Simulation summary

Formula  Symmetry  System  Functional  Remark  Formation energy [eV]
W2Mo2S5Te3  P3m1  neutral Te vacancy (site 2 of 3), 48-atom cell, from the pure elements  DFT-PBEsol  doubtful: it includes the strain energy of another functional's geometry  1.73
rhombohedral Cr$_{3}$Se$_{8}$  R$\bar{3}$, No. 148  neutral selenium-on-chromium antisite, Se-rich limit, 33-atom supercell  DFT-PBEsol  -  0.72